Calculated properties

Task: estimate the rev-vdW-DF2 result for cyclo-CH(SiCl)CHCHCHCH adsorbed on the Co/Si-terminated CoSi(100) surface (remark: this method missed its lab check).
Answer: formation energy relative to HCl(g), SiH₄(g), CH₄(g) and H₂(g) 3.01 eV

Task: estimate the HISS result for a sulfur-on-oxygen substitution (SO) in monoclinic hafnium oxide (O site surrounded by 3 Hf atoms averaging 2.08 Å away, m_tot(q = +3) = 1 μB, m_tot(q = +2) = 0 μB) (remark: it has rearranged away from the named sites; one charge is never the lowest (negative U); such values missed their lab check).
Answer: E_rel (q = +3, from the q = +2 geometry) 1.32 eV, dimensionless Huang–Rhys coupling constant S for the defect relaxing in charge state +3 from its charge +2 geometry 29, 1D effective phonon energy ħΩ, charge +3, +3/+2 CCD 40 meV, E_rel (q = +2, from the q = +3 geometry) 1.72 eV, dimensionless Huang–Rhys coupling constant S for the defect relaxing in charge state +2 from its charge +3 geometry 52 and 1D effective phonon energy ħΩ, charge +2, +3/+2 CCD 30 meV

Q: What does PBEsol (partly with r2SCAN force constants) + T-matrix and Boltzmann transport give for a hydrogen-on-phosphorus substitution (HP) in B3 aluminum phosphide (neutral, off-site H, vacancy–interstitial-like, defect concentration 1×10²⁰ cm⁻³, 300 K, RTA) (remark: the same calculation in r2SCAN missed its lab check)?
A: The frequency up to which the spectral thermal conductivity integrates to 50% of κ_lat is 2.0 THz and the phonon MFP at 50% thermal conductivity accumulation is 94 nm.

Task: estimate the r2SCAN result for Si3Ge (P-4m2) with As on 0.694% of the Si sites (2.5×10²⁰ cm⁻³) (ordered alloy, periodic array of neutral dopants, site beside 2 Si and 2 Ge, at the undoped r2SCAN lattice, site symmetry mm2, no spin-orbit coupling) (remark: the same calculation in HSE06 missed its lab check; another form is close in energy, and other methods may prefer it).
Answer: calculated Eg(doped) − Eg(undoped), taken between host-like band edges -0.007 eV

Q: What does r2SCAN+rVV10 give for the etch step (*Ge)2GeF2 + HF(g) + NH3(g) → (*Ge)GeF3 + *GeH + NH3(g) (HF breaking the Ge-Ge back bond, with NH3 as the proton's relay; once the site has reacted with 1 HF) on (111) surface of germanium with every outermost atom terminated by a single hydrogen atom (1.25 nm² supercell) (remark: this method missed its lab check on barriers)?
A: The activation barrier relative to the adsorbed reactants is 1.45 eV, the saddle-point energy relative to the separated-reactant asymptote is 0.34 eV and the reverse activation energy relative to the adsorbed products is 0.74 eV.

Task: estimate the DD-PBE0 on HSE06 geometries result for a vacancy–nitrogen defect pair (VIn–NO) in IGZO (space group P2/m, no. 10) (Ga and Zn ordered in rows, charge 0, spin 1, on the In site with 6 O at a mean 2.19 Å and the O site with 1 Ga and 3 In at a mean 2.15 Å, about C1 symmetry, nucleus: In with 5 O at 2.10 to 2.24 Å and 1 N at 2.36 Å, 2.36 Å from the atom with the most spin).
Answer: ¹¹⁵In nuclear quadrupole coupling constant 184 MHz and site spin magnetisation (Voronoi-cell integration) 0.040 electrons

Task: estimate the transition-state theory on rev-vdW-DF2//r2SCAN+rVV10 result for HfCl4 adsorbed on bare Cu(111) (0.88 nm² cell, gas at 10 Pa) (remark: this method missed its lab check on desorption).
Answer: log10 of the equilibrium site occupancy (fraction of sites) by the intact molecule at 250 °C, neglecting reactions -6.5

Task: estimate the r2SCAN+rVV10 result for the etch step (*N)2(*NH)SiF + HF(g) → (*N)2SiF2···*NH2 (HF adding across the Si-N back bond (to *NH); biaxially strained by +2%) on β-Si3N4(0001) with 6.0 NH2 and 6.0 NH per nm² (1.56 nm² cell).
Answer: Si-F distance at the transition state (a bond that the reaction forms) 2.27 Å, N-H distance at the transition state (a bond that the reaction forms) 1.04 Å, fluorine–hydrogen separation in the transition state for the bond that breaks 1.61 Å and lower limit on the imaginary-mode frequency νi at the saddle point 252 1/cm

Task: estimate the HSE06 on r2SCAN+rVV10 geometries result for a proton bound to O at the 180° domain wall on (11-20) in R3c LiNbO3 (on the Y wall with the defect in charge state +1 at (0.625, 0.875, 0.25) of the paraelectric parent's rhombohedral cell, one defect every 82 Å² of wall) (remark: not checked against measurements; uncorrected for its images' field, which can attract the wall).
Answer: barrier to the wall stepping through the defect in the more favourable direction 0.221 eV, energy barrier for the domain wall to step through the defect in the harder direction 0.254 eV, maximum cumulative energy rise as the domain wall passes the defect, easier direction 0.447 eV and largest overall uphill energy for the domain wall to get past the defect, harder of the two directions 0.467 eV

Q: What does r2SCAN-D4//ωB97X-D3(BJ) give for the pre-reactive complex for gas-phase ligand exchange between TaBr₅ and Al(C₂H₅)₃ to form Ta(C₂H₅)Br₄ and Al(C₂H₅)₂Br (singlet state) (remark: not checked against measurements)?
A: The ΔH_298 with respect to the isolated reactants is -34.8 kJ/mol.

Q: What does HSE06 give for a single F-for-O substitution in amorphous-phase Ga₂O₃ (on a threefold-coordinated O site with Ga neighbors at 1.90, 1.90 and 1.98 Å in the pristine host) (remark: a learned potential made the glass; not checked against measurements; one site in one model)?
A: The energy change on filling the oxygen vacancy from ½F₂ (charge 0 before and +1 after, Fermi level at the conduction band edge, negative if favourable) is -3.81 eV and the energy change on filling the oxygen vacancy from ½F₂ (charge +2 before and +1 after, Fermi level at the conduction band edge, negative if favourable) is -5.04 eV.

Task: estimate the rev-vdW-DF2//r2SCAN+rVV10 result for the ligand transfer F* + SnCl4 → Cl* + SnFCl3, which hands Cl to a top Al atom (originally bonded to 2 O and 2 F) on non-crystalline Al₂O₃ with 7.2 F atoms per square nanometre (surface unit cell of 1.11 nm²) (remark: not checked against measurements; one patch of a glass that a learned potential made; the surface is metastable, as it has a lower form).
Answer: E_ads before reaction (negative = bound) -0.49 eV, reaction energy at infinite separation of both reactants and products 0.58 eV, reaction energy before product desorption, relative to the separated reactants -0.38 eV and E_des of the gaseous product 0.96 eV